First-principles data

compound, case, functional, remark, "ε(0/-1) − E_VBM, 4H-SiC [eV]"
a Si dangling bond (backed by two C and one N) with Sb in place of the Si near the interface of nitrided SiO2 on 4H-SiC(11-20), 0.7 Å into the 4H-SiC from interface 1, TASK, one site in one model; one charge is only metastable; the same calculation in HSE06 missed its lab check, 3.62